Computed values

* ZrTiSi4 (space group C2/m, no. 12), (001) surface, 21.7 Å film: r2SCAN average nearest-neighbor distance 2.504 Å, film thickness t from the outermost nuclear positions 19.95 Å, minimum nearest-neighbour distance 2.330 Å